DFT results

Task: estimate the r2SCAN meta-GGA result for a neutral Ag vacancy (8-fold site) in Ca2Ag3Ga4Al [P-4m2] (30-atom cell).
Answer: density of states within about 0.4 eV of the Fermi level 0.432 states/eV per atom